Calculated properties

At the HSE06 level, the Cd–As complex (Cd_Ga–As_N) in gallium mononitride (charge 0, spin 1/2, about Cs symmetry, nucleus: Ga with 4 N at 1.93 to 1.95 Å, 4.93 Å from the atom with the most spin, mean of 2 alike) shows a ⁶⁹Ga quadrupolar coupling constant C_Q of -5.83 MHz, an asymmetry parameter of the electric-field-gradient (EFG) tensor of 0.31, a ∫(ρ↑ − ρ↓) dV over the atom's Voronoi cell of 0.004 electrons, a l = 0 projected spin population in the atom's PAW sphere of 0.001 electrons, a p-orbital spin population in the atom's PAW sphere of 0.003 electrons and a d-orbital spin population in the atom's PAW sphere of 0.001 electrons.